Calculated properties

compound & symmetry & system & method & remark & result & experiment \\
\hline
tungstenite (WS2) & P63/mmc & Ge(W) center & r2SCAN+rVV10 with HSE06 band edges & - & (−/0) defect level above the top of the valence band 0.35 eV; (−/0) defect level below the bottom of the conduction band 1.23 eV; (2−/−) defect level above the top of the valence band 0.92 eV; (2−/−) defect level below the bottom of the conduction band 0.66 eV & - \\
m-HfO2 & - & Ir(i) center, μ_tot(q = +5) = 2 μB, μ_tot(q = +4) = 1 μB & DD-r2SCAN & an unsure charge correction; the host itself traps this carrier about as well & (4+/5+) defect level above the top of the valence band 0.40 eV; (4+/5+) defect level below the bottom of the conduction band 6.18 eV & - \\
C & Fd-3m & interstitial Ag & r2SCAN with HSE06 band edges & a lower state may be missing; not converged with the cell's size; less sure for a partly filled d or f shell; the host's gap may be too narrow & (0/+) defect level above the top of the valence band 2.15 eV; (0/+) defect level below the bottom of the conduction band 3.15 eV; (−/0) defect level above the top of the valence band 3.62 eV; (−/0) defect level below the bottom of the conduction band 1.68 eV & - \\
ZrSiO4 & I41/amd & Ti on Zr's site & G₀W₀@r2SCAN + r2SCAN relaxation energies & less sure for a partly filled d or f shell; the host's gap may be too narrow; not converged with the cell's size; not checked against measurements & (−/0) defect level above the top of the valence band 4.11 eV & - \\
cubic Dy2O3 & - & B(O) center & r2SCAN with HSE06 band edges & the host's gap may be too narrow; 4f levels left out & (−/0) defect level above the top of the valence band 4.41 eV; (−/0) defect level below the bottom of the conduction band 1.04 eV & - \\
α-GaN & - & Rh(Ga) center, minimum-energy configuration at every charge state & DD-r2SCAN & not checked against measurements & (0/+) defect level above the top of the valence band 1.62 eV; pressure derivative of the (+1/0) level position above the valence-band maximum 6 meV/GPa; pressure coefficient of the depth of the (+1/0) charge transition level below the conduction band edge 32 meV/GPa & - \\
α-TeO2 & P41212 & Si on Te's site & r2SCAN with HSE06 band edges & the host's gap may be too narrow; the carriers probably lie mostly on the host's atoms & (2−/0) defect level above the top of the valence band 3.18 eV; (2−/0) defect level below the bottom of the conduction band 0.99 eV & - \\
α-Al2O3 & R-3c & Sb(Al) center, μ_tot(q = 0) = 0 μB, μ_tot(q = -1) = 1 μB & DD-r2SCAN & - & (−/0) defect level above the top of the valence band 7.81 eV; (−/0) defect level below the bottom of the conduction band 2.34 eV & - \\
wurtzite BeO & P63mc & N on O's site & DFT-HSE06 & a charge may not be stable; the host's gap may be too narrow; not checked against measurements & (+/2+) defect level above the top of the valence band 1.05 eV; (+/2+) defect level below the bottom of the conduction band 8.52 eV; (0/+) defect level above the top of the valence band 1.27 eV; (0/+) defect level below the bottom of the conduction band 8.29 eV & - \\
an extra Ru atom in amorphous La2O3 & - & mean over cells' lowest sites & DD-PBE0 on r2SCAN geometries & not checked against measurements; a learned potential made the glass; charge or spin leaves the guest in some cells & (−/0) defect level above the top of the valence band 4.24 eV & - \\
O interstitial in amorphous In-Ga-Zn-O (In:Ga:Zn = 5:1:3) & - & at a site where it rests at charge 0 as a peroxide ion, with O bonded to Zn at 2.02 Å, Zn at 2.10 Å, In at 2.23 Å, and O bonded to Zn at 2.00 Å, In at 2.31 Å & DFT-HSE06 & a learned potential made the glass; not checked against measurements, and a related check on crystals missed; one site in one model & (2−/0) defect level above the top of the valence band 1.25 eV & - \\
Ti adatom on freestanding monolayer 1T-ZrSe2 & - & - & r2SCAN+rVV10 with spin–orbit coupling & such values missed their lab check & (−/0) defect level above the top of the valence band 0.73 eV; (−/0) defect level below the bottom of the conduction band -0.04 eV; (0/-1) transition level referenced to vacuum -5.10 eV; (2−/−) defect level above the top of the valence band 1.00 eV; (2−/−) defect level below the bottom of the conduction band -0.31 eV; (-1/-2) transition level referenced to vacuum -4.83 eV & - \\
4H-SiC & P63mc & Mo(i) center, μ_tot(q = +2) = 2 μB, μ_tot(q = +1) = 1 μB & DFT-HSE06 & the spin is unsure & (+/2+) defect level above the top of the valence band 0.87 eV; (+/2+) defect level below the bottom of the conduction band 2.27 eV & - \\
monoclinic ZrO2 & P21/c & Si(i) center & r2SCAN with HSE06 band edges & a lower state may be missing; an unsure finite-size correction; the host's gap may be too narrow & (2+/4+) defect level above the top of the valence band 3.42 eV; (2+/4+) defect level below the bottom of the conduction band 1.79 eV & - \\
InSb-I & - & Al(i) center & HSE06 + a hydrogenic model with r2SCAN's band mass & an unsure finite-size correction; a lower state may be missing; spin-orbit coupling matters here, and is left out; this method missed its lab check & (0/+) defect level above the top of the valence band 0.36 eV; (0/+) defect level below the bottom of the conduction band 0.00 eV & - \\
zinc-blende GaAs & F-43m & vacancy of Ga, net spin 2 μB at charge -1 and 1 μB at charge -2 & DFT-r2SCAN & this method missed its lab check & (2−/−) defect level above the top of the valence band 0.38 eV; (2−/−) defect level below the bottom of the conduction band 0.58 eV & - \\
rutile GeO2 & - & B(Ge) center & DFT-HSE06 & the host's gap may be too narrow; not checked against measurements & (2+/3+) defect level above the top of the valence band 0.55 eV; (2+/3+) defect level below the bottom of the conduction band 3.26 eV & - \\
α-quartz SiO2 & - & V(O)-S(O) associate, net spin moment: 1 μB for charge -1, 0 μB for charge -2, metastable defect configuration for charge -1 & DFT-HSE06 & the same atoms are lower as another defect; it has rearranged away from the named sites & (2−/−) defect level above the top of the valence band 6.87 eV; (2−/−) defect level below the bottom of the conduction band 0.95 eV & - \\
cubic BAs & - & Sb(B) center & r2SCAN with HSE06 band edges & an unsure finite-size correction & (+/2+) defect level above the top of the valence band 0.94 eV; (+/2+) defect level below the bottom of the conduction band 0.88 eV & - \\
Na adsorbed on free-standing single-layer 2H-MoSe2 & - & - & r2SCAN+rVV10 with spin–orbit coupling & depends on the cell's size; a carrier spreads over the cell; such values missed their lab check & (0/+) defect level above the top of the valence band 1.12 eV; (0/+) defect level below the bottom of the conduction band 0.35 eV; (+1/0) transition level referenced to vacuum -4.37 eV & - \\
cubic SrTiO3 & - & C(Ti) center & DFT-HSE06 & the carriers may be the host's own; a charge may not be stable; the host's gap is unsure & (0/4+) defect level above the top of the valence band 1.03 eV; (0/4+) defect level below the bottom of the conduction band 2.30 eV & - \\
zinc-blende CdS & F-43m & As(S) center & DD-RSH-CAM & this method missed its lab check & (+/3+) defect level above the top of the valence band 0.77 eV; (+/3+) defect level below the bottom of the conduction band 1.91 eV; (0/+) defect level above the top of the valence band 0.96 eV; (0/+) defect level below the bottom of the conduction band 1.72 eV; (−/0) defect level above the top of the valence band 1.38 eV; (−/0) defect level below the bottom of the conduction band 1.30 eV & CdS (P63mc): defect level above the valence band 1000 meV (for As, acceptor, anion site), defect level above the valence band 750 meV (for As, acceptor) \\
wurtzite ZnO & P63mc & Cu on Zn's site & r2SCAN with HSE06 band edges & less sure for a partly filled d or f shell; the host's gap may be too narrow; this method missed its lab check & (0/+) defect level above the top of the valence band 0.95 eV; (0/+) defect level below the bottom of the conduction band 1.59 eV & - \\
rock-salt MgO & - & H(i)-N(O) associate, minimum-energy configuration at every charge state & DFT-r2SCAN & the pair may not be bound; not checked against measurements & (2−/0) defect level above the top of the valence band 5.50 eV; pressure derivative of the (0/-2) level position above the valence-band maximum 37 meV/GPa; pressure coefficient of the depth of the (0/-2) charge transition level below the conduction band edge 24 meV/GPa & - \\
substitutional Bi on the In site in freestanding InSe monolayer & - & - & DFT-HSE06 & such values missed their lab check & (0/+) defect level above the top of the valence band 0.52 eV; (0/+) defect level below the bottom of the conduction band 1.75 eV; (+1/0) transition level referenced to vacuum -5.92 eV; (−/0) defect level above the top of the valence band 2.48 eV; (−/0) defect level below the bottom of the conduction band -0.21 eV; (0/-1) transition level referenced to vacuum -3.95 eV & - \\
B-Ta2O5 & C2/c & As on Ta's site & DFT-HSE06 & a charge may not be stable; the carriers may be the host's own; the host's gap is unsure & (+/2+) defect level above the top of the valence band 0.67 eV; (+/2+) defect level below the bottom of the conduction band 4.09 eV & - \\
zinc-blende BP & F-43m & Zr on B's site & DFT-HSE06 & less sure for a partly filled d or f shell; this method missed its lab check & (0/+) defect level above the top of the valence band 1.65 eV; (0/+) defect level below the bottom of the conduction band 0.31 eV & - \\
Ge_Se in free-standing puckered monolayer GeSe & - & - & dielectric-dependent range-separated hybrid r2SCAN & the defect holds the carrier little better than the perfect sheet does; an unsure charge correction; a charge is only barely stable; such values missed their lab check & (2−/−) defect level above the top of the valence band 2.30 eV; (2−/−) defect level below the bottom of the conduction band 0.35 eV; (-1/-2) transition level referenced to vacuum -3.21 eV & - \\
Sb on Mo's site in free-standing monolayer 2H-MoTe2 & - & - & dielectric-dependent range-separated hybrid r2SCAN & such values missed their lab check & (+/2+) defect level above the top of the valence band -0.13 eV; (+/2+) defect level below the bottom of the conduction band 2.03 eV; (+2/+1) transition level referenced to vacuum -5.53 eV; (0/+) defect level above the top of the valence band 0.40 eV; (0/+) defect level below the bottom of the conduction band 1.50 eV; (+1/0) transition level referenced to vacuum -5.00 eV & - \\
diamond-cubic Ge & Fd-3m & I(Ge) center & G₀W₀@r2SCAN + r2SCAN relaxation energies & an unsure finite-size correction; spin-orbit coupling matters here, and is left out; not converged with the cell's size; not checked against measurements & (0/+) defect level above the top of the valence band 0.61 eV & - \\
intralayer C interstitial in free-standing monolayer 2H-MoS2 & - & - & DFT-HSE06 & the same atoms are lower as another defect; a charge is only barely stable; such values missed their lab check & (+/2+) defect level above the top of the valence band 0.33 eV; (+/2+) defect level below the bottom of the conduction band 1.89 eV; (+2/+1) transition level referenced to vacuum -6.05 eV; (0/+) defect level above the top of the valence band 0.36 eV; (0/+) defect level below the bottom of the conduction band 1.86 eV; (+1/0) transition level referenced to vacuum -6.02 eV & - \\
Si_Se defect in a free-standing 2H-WSe2 monolayer & - & - & r2SCAN+rVV10 with spin–orbit coupling & such values missed their lab check & (−/0) defect level above the top of the valence band 0.61 eV; (−/0) defect level below the bottom of the conduction band 0.80 eV; (0/-1) transition level referenced to vacuum -4.48 eV; (2−/−) defect level above the top of the valence band 1.99 eV; (2−/−) defect level below the bottom of the conduction band -0.58 eV; (-1/-2) transition level referenced to vacuum -3.10 eV & - \\